{"formula": "amorphous InGaZnO4 (a-InGaZnO4)", "case": "O atom (bonded to 2 In, 1 Ga and 1 Zn; 2.47 Å from the defect) at an O vacancy holding one H (charge -1; as H on metal; the missing O was bonded to 2 In and 1 Ga; nearest metals Ga at 2.1 Å, Ga at 2.3 Å, In at 2.6 Å, In at 2.8 Å and In at 3.5 Å)", "xc": "r²SCAN", "remark": "not checked against measurements; a learned potential made the glass; it may ionize in a larger cell; metals trap two of the electrons, and in HSE06 such forms are almost never as stable as charge +1; without the cell's charged background, about 0.2 eV higher per unit of positive charge; with the core hole its sign may differ", "initial-state ΔBE(O 1s) vs. the O mean in the defect-free film [eV]": 0.14, "O 1s binding energy shift without final-state effects, relative to the same atom in the absence of the defect [eV]": 0.13}